First-principles data

Compound & Space group & System & Functional & Remark & Result \\
\hline
gaseous SnMe3(tBu) & - & name: (tert-butyl)trimethyltin & ωB97X-D3(BJ) & - & zero-point vibrational energy 6.255 eV \\
amorphous In-Ga-Zn-O (In:Ga:Zn = 4:2:3) & - & O atom (neighbours Zn at 2.02 Å (which has 4 O), In at 2.04 Å (5 O), Zn at 2.11 Å (5 O), In at 2.12 Å (6 O)), quenched structure 1, no defects, broadening of 1 eV, energy axis shifted so the ZnO peak matches experiment & LAK with a full core hole on r2SCAN geometries & such values missed their lab check; a learned potential made the glass & O K-edge absorption onset at a cross section of 0.25 Mb 531.46 eV; center of mass of the O K-edge XAS spectrum between 528 and 548 eV 538.70 eV; O K-edge XAS peak position (1st of 5 peaks) 533.4 eV; O K-edge absorption peak energy (2nd of 5 peaks) 535.7 eV; O K-edge photoabsorption peak location (no. 3 of 5) 538.6 eV; location of the 4th of 5 maxima in the O K-edge absorption cross-section 540.3 eV \\
the gas-phase dissociation RuO2H2⁻ → Ru(O)H2 + O⁻ & - & - & ωB97M-V//ωB97X-D3(BJ) & not checked against measurements; unsure, as CCSD(T) disagrees & reaction energy for dissociation at 0 K 5.78 eV \\
reaction Ni(Cp)* → Ni* + (Cp)* on Al/Ni-terminated NiAl(110) precovered with 2.4 Ni(Cp) per nm² & - & slab cell with a surface area of 1.64 nm² & harmonic transition-state theory on rev-vdW-DF2 & this method missed its lab check on clean surfaces' barriers; the barrier may be too high, as the path starts above the reactants' lowest state; the saddle has no imaginary mode on a rigid slab; a lower path may have been missed; DFT didn't follow the whole path & 200 °C forward rate constant, log10(k/s⁻¹) -1.8; 300 °C forward rate constant, log10(k/s⁻¹) 0.9; 400 °C forward rate constant, log10(k/s⁻¹) 2.7; common logarithm of the rate constant of the back reaction in s⁻¹ per site, at 300 °C and unit coverages 7.0 \\
Ca-Ge co-doped wurtzite AlN with 12.5% Ca and 12.5% Ge on the cation sites & - & zero pressure, single Al$_{36}$Ca$_6$Ge$_6$N$_{48}$ SQS realization, lowest switching path found with all atoms free to move independently, 48 f.u. & DFT (LDA) & not checked against measurements & polarisation switching barrier 67.8 meV per formula unit \\
clean AlN(10-10) & - & reaction NH3(g) → NH2* + H* (dissociative adsorption; NH2 goes to the Al atom and H to the N atom) at two bonded surface atoms (bare Al and bare N), 1.23 nm² cell & r2SCAN+rVV10 & not checked against measurements & binding energy before reaction (negative if bound) -1.95 eV; overall reaction energy, from the separated reactants to the product -2.52 eV \\
gaseous NbOBr3⁺ & - & doublet, cation of: tribromooxoniobium & ωB97X-D3(BJ) & - & Hirshfeld charge q(Nb) 0.88 e; Hirshfeld charge q(O) -0.26 e; least positive Hirshfeld partial charge among the bromine atoms 0.03 e; most positive Hirshfeld charge on a single Br atom 0.18 e; spin population (Hirshfeld) of the niobium atom -0.03; spin population (Hirshfeld) of the oxygen atom 0.00 \\
hexagonal La2O3 & P-3m1 & Ni on La's site & DFT-HSE06 & a further charge may be stable; the carriers may be the host's own; a charge may not be stable; this method missed its lab check & highest stable charge q 3 e \\
the second transition state in the aqueous cleavage of the Si-N bond of Si(NH2)2(OH)-NHSiH3 (a cluster model of silicon nitride) by acetic acid & - & 3 further explicit waters, etchant at 1 mol/L, associative path; at this point: H transfer & ωB97M-V/SMD//B3LYP-D4 & - & WBI of the Si–N bond to the leaving group 0.77; IAO atomic charge at the Si centre 1.77 e; IAO charge on the leaving N -1.18 e \\
clean Mo(110) & - & reaction Mo(NtBu)2(NMe2)2 → Mo(NtBu)2(NMe2)* + NMe2* (Mo(NtBu)2(NMe2)2 = bis(tert-butylimido)bis(dimethylamido)molybdenum) at a full inhibitor layer of butylphosphonic acid (bound by BuPO3H2 → PC4H10O3* + ½ H2; 5.9 per nm²), less one molecule per cell,, in-plane cell area 1.54 nm², pressure of the gas 10 Pa & transition-state theory on optB88-vdW//r2SCAN+rVV10 & not checked against measurements; a surface atom is drawn up, over an unknown barrier; from a constrained structure, not a true saddle; its electronic state is in doubt; the final products' energy is unknown; the inhibitors move aside, over an unknown barrier; the reference layer relaxed to a lower form; the top may be a constrained point on the way into the layer; with estimated vibrations & log10(r$_{net}$ / s⁻¹) per site at 150 °C, competing reactions neglected -95.5; log10(r$_{net}$ / s⁻¹) per site at 250 °C, competing reactions neglected -78.5; log10(r$_{net}$ / s⁻¹) per site at 350 °C, competing reactions neglected -66.9 \\
reaction Al(acac)(CH3)* → Al(acac)* + CH3* on Al-terminated θ-CuAl2(001) & - & acac: acetylacetonate & rev-vdW-DF2 & this method puts whole depositions too far uphill; the surface itself rearranges & ΔE$_r$ (each adsorbed species calculated separately) 0.79 eV \\
I-adsorbed Cu(111) (θ = 9.1 I/nm², initially adsorbate-free surface) & - & 0.66 nm² slab cell & r2SCAN+rVV10 & a rebuilt layer, which a real surface needn't reach & broken back-bond count per simulation cell 9 \\
AlMe3 adsorbed on dried amorphous SiO2, with strained, exposed Si and 1.4 free OH per nm² & - & coverage 0.69 per nm², reacted: split into AlC2H6 (on O) and CH3 (on Si), 1 Al-C bond opened & r2SCAN+rVV10 & this method missed its lab check; one small patch, and a learned potential made the glass; counts from the monomer, though the vapour can be largely dimers; the surface is metastable, as it has a lower form; other products may be lower & adsorption energy of the reacted state relative to the gas-phase molecule (negative if exothermic) -3.89 eV \\
a-HfO$_2$ slab with 6.7 surface OH per nm² & - & reaction O-H* + HfCpCl3 → O-Hf(C5H5)Cl2* + HCl (HfCpCl3 = trichloro(cyclopentadienyl)hafnium) at a full inhibitor layer of bis(dimethylamino)dimethylsilane (bound by SiMe2(NMe2)2 + H* → SiC4H12N* + C2H7N; 1.7 per nm²), less one molecule per cell,, in-plane cell area 1.19 nm² & ωB97M-V//r2SCAN+rVV10 & not checked against measurements; one patch of a glass that a learned potential made; the separated products may be too high & ΔE$_{rxn}$ (separated reactants → separated products) -0.75 eV \\
wurtzite GaN with Ca on 4.17% of the cation sites and Nb on 2.08% of the cation sites & - & stress-free, one quasi-random Ga45Ca2NbN48 cell & DFT-HSE06 & not checked against measurements & k_t² 2.0 % \\
O-vacancy defect near the interface of an amorphous SiO$_2$ film on amorphous InGaZnO$_4$ & - & 5.5 Å into the amorphous SiO2 from interface 1, total charge 0, reaction: Si-Si + H2 → Si-H + H-Si & RPBE + transition-state theory with a kT/h prefactor & one path at one site in one model; may include a change elsewhere in the stack; not checked against measurements & order of magnitude, log10(k/s⁻¹), of the forward rate with zero-point vibrational energy correction at 125 °C -18.4; order of magnitude, log10(k/s⁻¹), of the forward rate with zero-point vibrational energy correction at 400 °C -5.4; log10 of the ZPE-corrected reverse rate constant in s⁻¹ at 125 °C -13.8; log10 of the ZPE-corrected reverse rate constant in s⁻¹ at 400 °C -2.6 \\
substrate-free ZrO$_2$ film with a thickness of 8 cation layers, cut parallel to the (011) plane of the polar Pca21 crystal & - & polar axis: c, biaxial strain: +1.5%, adsorbates: none, face labels: by as-cut polarization & r2SCAN+rVV10 & this method missed its lab check; the film left that phase as it relaxed, and what it became depends on the search & interlayer relaxation between cation layers 1 and 2 relative to the bulk (numbered from the positive polar surface) -39.3 %; interlayer relaxation between cation layers 2 and 3 relative to the bulk (numbered from the positive polar surface) 42.8 %; interlayer relaxation between cation layers 3 and 4 relative to the bulk (numbered from the positive polar surface) -31.3 %; interlayer relaxation between cation layers 4 and 5 relative to the bulk (numbered from the positive polar surface) 37.8 %; interlayer relaxation between cation layers 5 and 6 relative to the bulk (numbered from the positive polar surface) -31.2 %; interlayer relaxation between cation layers 6 and 7 relative to the bulk (numbered from the positive polar surface) 42.8 % \\
am-InGaZnO$_4$ & - & O atom (bonded to 1 In and 2 Ga; 2.78 Å from the defect) at an O vacancy holding one H (charge +1; as H on metal; the missing O was bonded to 2 Ga and 1 Zn; nearest metals Ga at 1.8 Å, Zn at 1.8 Å, Ga at 2.9 Å, Zn at 3.8 Å and Ga at 3.9 Å) & HSE06 on r2SCAN geometries & such values missed their lab check; a learned potential made the glass & nuclear quadrupole coupling constant C_Q of ¹⁷O 6.70 MHz \\
non-crystalline Si$_2$N$_2$O with functional groups at areal densities of 1.7 nm⁻² (NH$_2$), 3.4 nm⁻² (OH) and 3.4 nm⁻² (NH) & - & etch step (*NH)2(*O)Si(OH) + HF(g) + NH3(g) → (*NH)(*O)SiF(OH) + *NH2 + NH3(g) (HF breaking the Si-N back bond, with NH3 as the proton's relay), Si site with initial bond lengths Si-O 1.62, 1.66 Å and Si-N 1.70, 1.73 Å, breaking the 1.73 Å bond, 1.18 nm² cell & r2SCAN+rVV10 & its edge-sharing tetrahedra may be unusually reactive; one patch of a glass that a learned potential made; one site of one small amorphous model; the surface is metastable, as it has a lower form & position of the slab's highest occupied electronic level after the step and loss of any gaseous product (vacuum level set to zero) -5.53 eV; E$_{LUMO}$ − E$_{vac}$ of the slab (after the step, any gaseous product desorbed) -1.14 eV; change in outward dipole moment per cell after the reaction step and removal of any gaseous product, relative to the surface before the step 0.04 e Å \\
a-Ta$_2$O$_5$ slab with 4.7 surface OH per nm² & - & reaction O-H* + Hf(NEtMe)4 → O-Hf(NEtMe)3* + HNEtMe (Hf(NEtMe)4 = tetrakis(ethylmethylamido)hafnium), in-plane cell area 1.27 nm², pressure of the gas 10 Pa & transition-state theory on rev-vdW-DF2//r2SCAN+rVV10 & not checked against measurements; an upper limit; one patch of a glass that a learned potential made; the slab has a lower form & k$_B$ T² d ln k$_{des}$/dT for the gaseous product at 250 °C 0.79 eV; log10(k$_{des}$/s⁻¹) of the gaseous product at 250 °C 10.7 \\
orthorhombic Hf0.5Zr0.5O2(100) on amorphous SiO2 & - & Zr atom (bonded to 6 O at 1.99 to 2.20 Å; 2.4 Å from the defect's centre; 3.8 Å into the orthorhombic Hf0.5Zr0.5O2 from the interface) at an O vacancy (charge +2; 3.0 Å into the orthorhombic Hf0.5Zr0.5O2 from the interface) in a stack & HSE06 ΔSCF & atoms' shifts narrowly missed their lab check; one small model of the interface; the alloy is an ordered stand-in & core-level Zr 3d binding-energy shift (relative to the mean line inside the orthorhombic Hf0.5Zr0.5O2 without the defect) 0.34 eV \\
W(C$_6$H$_6$)$_2$* → W(C$_6$H$_6$)* + C$_6$H$_6$* on Si-terminated tetragonal WSi$_2$(112) & - & - & harmonic transition-state theory on optB88-vdW//rev-vdW-DF2 & the same calculation in rev-vdW-DF2 missed its lab check on barriers; the path may rise further; the barrier may be far too high, as the path may not begin at the reactant's lowest pose; only an estimate, as no saddle converged & 200 °C forward rate constant, log10(k/s⁻¹) -7.4; 300 °C forward rate constant, log10(k/s⁻¹) -3.7; 400 °C forward rate constant, log10(k/s⁻¹) -1.1; common logarithm of the rate constant of the back reaction in s⁻¹ per site, at 300 °C and unit coverages -33.1; log10 of the fraction of gas-phase collisions with the surface that lead to reaction at 300 °C -9.8 \\
In–As bond oxidation in In(OH)$_2$(H$_2$O)-AsH$_2$ (InAs cluster model) by aqueous Br$_2$ & - & 3 additional explicit water molecules, 1 M etchant, stepwise oxidation & r2SCAN-D4/SMD//B3LYP-D4 & this method missed its lab check; includes the metal's uptake of water; the metal may hold too few waters & G$_{rel}$ of the reactant complex (RC) at 25 °C, with the infinitely separated reactants set to zero -1.6 kJ/mol; Gibbs energy of the intermediate relative to the separated reactants (with the bond whole and no new group other than water on the metal after the oxidant has split, 25 °C) -164.7 kJ/mol; product-complex free energy at 25 °C, referenced to the free reactants -248.3 kJ/mol \\
an isolated pair of neutral Rh and Cs atoms & - & lowest electronic state found, relative to the separate atoms & scalar-relativistic Hartree-Fock & not checked against measurements & V(r = 0.8 Å) 693.4 eV; V(r = 0.9 Å) 444.7 eV; V(r = 1 Å) 284.5 eV; V(r = 1.1 Å) 180.6 eV; V(r = 1.2 Å) 115.0 eV; V(r = 1.3 Å) 73.74 eV \\